compound, case, functional, remark, transition level above valence band of Si (+1/0) [eV]
near-interfacial oxygen vacancy in the SiO2/Si(110) system, "2.6 Å from interface 2 in a-SiO2, coordinated by 2 Si", r2SCAN meta-GGA, one site in one model; one charge is only metastable; the carrier is trapped on other atoms nearby; its rebonding leaves an atom further out short of a bond; the same calculation in HSE06 missed its lab check, -1.17